* Co$_4$Ga$_3$Ge (P4/mmm), Ni atom occupying a Co lattice site (8-fold site), substituted fraction x = 1/16: DFT (PBEsol) energy of substitution -0.1 eV
* Nb$_6$RuIn (Pm-3), Au atom occupying a Ru lattice site, substituted fraction x = 1/4: HSE06 hybrid DFT energy of substitution 0.9 eV
* TaReS$_4$ (P-1), Br atom occupying a S lattice site (site 3 of 4), substituted fraction x = 1/24: HSE06+D3(BJ) energy of substitution 0.2 eV
* Nb5Sn (C2/m), Sb substituting for Sn, 1 in 4: r2SCAN+SOC (remark: doubtful: it includes the strain energy of another functional's geometry) energy of substitution -0.2 eV
* Mg2ScWO6 (R3), Sr substituting for Mg (site 2 of 2), 1 in 8: DFT (PBEsol) energy of substitution 0.2 eV
* barium zirconate (BaZrO$_3$) (I4/mcm), Ir atom occupying a Zr lattice site, substituted fraction x = 1/6: DFT (PBEsol) energy of substitution 8.3 eV
* nickel disilicide (NiSi$_2$) (Fm-3m), Zr atom occupying a Ni lattice site, substituted fraction x = 1/8: DFT (PBEsol) energy of substitution 2.7 eV
* beta-strontium cyanamide, Ge atom occupying a N lattice site, substituted fraction x = 1/16: r2SCAN meta-GGA energy of substitution 4.9 eV
* Pt$_3$Se$_4$ (I4$_1$/amd), Ni atom occupying a Pt lattice site (6-fold site), substituted fraction x = 1/12: HSE06 hybrid DFT energy of substitution 0.3 eV
* Sc$_2$Ru$_{12}$P$_7$ (P-6), Se atom occupying a P lattice site (7-fold site), substituted fraction x = 1/14: BLYP (remark: doubtful: it includes the strain energy of another functional's geometry) energy of substitution 2.0 eV
* BeCdSe$_2$ (Pmn2$_1$), Mg atom occupying a Be lattice site, substituted fraction x = 1/8: r2SCAN meta-GGA energy of substitution -1.1 eV
* OsGa2 (Fddd), Cd substituting for Ga, 1 in 24: rMS-RPBEl (remark: doubtful: it includes the strain energy of another functional's geometry) energy of substitution 2.1 eV
* RuAl$_2$ (I4/mmm), Pb atom occupying a Ru lattice site, substituted fraction x = 1/16: TM (remark: doubtful: it includes the strain energy of another functional's geometry) energy of substitution 5.4 eV
* Hf$_3$TiO$_8$ (Pm), N atom occupying an O lattice site (site 4 of 8), substituted fraction x = 1/32: MACE-MPA-0 (machine-learned potential) energy of substitution 4.3 eV
* Zr3Ir2NiZnAl2 (Cm), Ti substituting for Zr (site 1 of 2), 1 in 9: r2SCAN meta-GGA energy of substitution 0.4 eV
* Sr$_3$Mg$_2$In$_9$ (C2/m), Ge atom occupying an In lattice site (8-fold site), substituted fraction x = 1/18: DFT (PBEsol) energy of substitution 0.3 eV
* Mg$_2$In$_9$Bi (P4/mmm), Ca atom occupying a Mg lattice site, substituted fraction x = 1/4: vdW-DF2 (remark: doubtful: it includes the strain energy of another functional's geometry) energy of substitution -1.4 eV
* Zr3InC (Cmcm), Ga substituting for In, 1 in 6: r2SCAN meta-GGA energy of substitution -0.3 eV
* rhombohedral lanthanum aluminate (R-3c), Ti atom occupying a La lattice site, substituted fraction x = 1/8: WC (remark: doubtful: it includes the strain energy of another functional's geometry) energy of substitution 4.5 eV
* Cd$_5$ZnS$_5$Se (R3), Te atom occupying a S lattice site (site 3 of 3), substituted fraction x = 1/10: r2SCAN meta-GGA energy of substitution 0.8 eV
* 4H(b)-tantalum diselenide, In atom occupying a Ta lattice site (site 1 of 2), substituted fraction x = 1/16: HSE06+D3(BJ) (remark: doubtful: the cells may differ in a second way, such as a distortion that only some of them made, so their differences needn't come from the stated change) energy of substitution 2.3 eV
* Sr$_2$Ti$_2$AsSbOF$_2$ (I4mm), N atom occupying an O lattice site, substituted fraction x = 1/4: DFT (PBEsol) energy of substitution 2.3 eV
* Ca$_2$Zn$_4$AlGe$_3$ (P-4m2), Ni atom occupying a Zn lattice site (site 3 of 3), substituted fraction x = 1/16: DFT (PBEsol) energy of substitution -1.0 eV
* β1-Cu$_3$Al, Mn atom occupying an Al lattice site, substituted fraction x = 1/8: PET-OMat-S (machine-learned potential) energy of substitution 1.2 eV
* Bi$_2$Se$_3$O$_{10}$ (C2/c), In atom occupying a Bi lattice site, substituted fraction x = 1/4: DFT (PBEsol) energy of substitution 0.1 eV
* Ba$_2$MgZn$_3$Si$_4$ (P-4m2), Li atom occupying a Zn lattice site (4-fold site), substituted fraction x = 1/12: HSE06 hybrid DFT energy of substitution 0.3 eV
* Cr3Al (Pm-3n), Sn substituting for Al, 1 in 8: DFT (PBEsol) energy of substitution 1.2 eV
* MgHg$_2$Zn$_5$S$_8$ (P3m1), Sb atom occupying a Zn lattice site (site 4 of 5), substituted fraction x = 1/15: r2SCAN+rVV10 energy of substitution 3.4 eV
* PtAg$_3$ (Pm-3m), Ca atom occupying an Ag lattice site, substituted fraction x = 1/24: PET-OMAD-S (machine-learned potential) energy of substitution -1.5 eV
* Ca$_2$Co$_3$O$_8$ (C2/m), F atom occupying an O lattice site (site 1 of 3), substituted fraction x = 1/16: HSE06 hybrid DFT energy of substitution -1.9 eV
* Ti$_5$Te$_4$ (I4/m), Hf atom occupying a Ti lattice site (7-fold site), substituted fraction x = 1/15: MACE-MPA-0 (machine-learned potential) energy of substitution 0.1 eV
* Ti2CoCu3Al2 (Pm), Hg substituting for Al (5-fold site), 1 in 8: r2SCAN+rVV10+SOC (remark: doubtful: it includes the strain energy of another functional's geometry) energy of substitution 1.1 eV